First-principles data

(010) orthorhombic Sc6Ir5Pt surface (Cmmm, no. 65), 6.6 Å thick layer / LDA / density of states N(E) averaged over approximately E_F ± 0.2 eV: 0.561 states/eV per atom
HfTaN (P4/nmm), (100) surface, 4.9 Å film / PBEsol / density of states N(E) averaged over approximately E_F ± 0.2 eV: 0.784 states/eV per atom
rhombohedral YNi4Ga2Al (R-3m, no. 166) / TM / density of states N(E) averaged over approximately E_F ± 0.2 eV: 0.486 states/eV per atom
Co3Si, (100) film, about 8 Å thick, with Ni for the outermost Co / HSE06 / density of states N(E) averaged over approximately E_F ± 0.2 eV: 0.224 states/eV per atom / electron spin polarization in an energy window around E_F: 3.20 % / maximum local spin moment: 1.798 μB
(101) tetragonal PtAu surface (P4/nmm, no. 129), 10.6 Å thick layer / r²SCAN / density of states N(E) averaged over approximately E_F ± 0.2 eV: 0.685 states/eV per atom
(11-20) rhombohedral Ag4Cu3Al surface (R3m, no. 160), 4.2 Å thick layer / SG4 / density of states N(E) averaged over approximately E_F ± 0.2 eV: 0.445 states/eV per atom
(110) tetragonal W2Rh3Zn surface (P4/mmm, no. 123), 5.9 Å thick layer / r²SCAN / density of states N(E) averaged over approximately E_F ± 0.2 eV: 0.750 states/eV per atom
Ti2PtNi2, (100)-oriented film, roughly 10 angstroms thick, using the ordered phase's crystallographic axes, outermost nickel atoms replaced by cobalt / PBEsol / density of states N(E) averaged over approximately E_F ± 0.2 eV: 0.978 states/eV per atom
TiCoNiZn (F-43m) / r²SCAN / density of states N(E) averaged over approximately E_F ± 0.2 eV: 0.844 states/eV per atom / average Fermi velocity: 2.821 10⁵ m/s
(10-11) rhombohedral Rh3Sn4 surface (R-3m, no. 166), 10.5 Å thick layer / vdW-DF-C09 / density of states N(E) averaged over approximately E_F ± 0.2 eV: 0.571 states/eV per atom
2H-tantalum(IV) sulfide, nanosheet, 3-layer slab / rev-vdW-DF2 (remark: doubtful: the average over energy may be far from the value at the Fermi level itself, and can even change the other way) / density of states N(E) averaged over approximately E_F ± 0.2 eV: 0.791 states/eV per atom
(0001) rhombohedral Ir3Al4 surface (R-3m, no. 166), 6.7 Å thick layer / mBEEF / density of states N(E) averaged over approximately E_F ± 0.2 eV: 0.400 states/eV per atom